Within r2SCAN+rVV10, the aluminum interstitial (Al_{i}) in Ga2SiTe (I-42d, #122) is found to have a net cell magnetic moment change ΔM for one added Al atom of 0.00 Bohr magnetons. The aluminum interstitial (Al_{i}) in GaCo5 (C2/m, #12) was studied in r2SCAN meta-GGA, where its net cell magnetic moment change ΔM for one added Al atom equals -0.65 Bohr magnetons. The aluminum interstitial (Al_{i}) in PdMg4Y (Pmma, #51) was studied in r2SCAN meta-GGA, where its net cell magnetic moment change ΔM for one added Al atom equals 0.00 Bohr magnetons. Interstitial Al in Ti3Se (Cmcm) was studied in r2SCAN meta-GGA, where its net cell magnetic moment change ΔM for one added Al atom equals 0.00 Bohr magnetons. Within r2SCAN meta-GGA, the aluminum interstitial (Al_{i}) in Zn2SiO4-IV is found to have a net cell magnetic moment change ΔM for one added Al atom of 0.00 Bohr magnetons. The aluminum interstitial (Al_{i}) in anti-bixbyite Zn3N2 was studied in r2SCAN meta-GGA, where its net cell magnetic moment change ΔM for one added Al atom equals 0.00 Bohr magnetons. Within r2SCAN meta-GGA, the aluminum interstitial (Al_{i}) in Hf2B3 (Cmcm, #63) is found to have a net cell magnetic moment change ΔM for one added Al atom of 0.00 Bohr magnetons.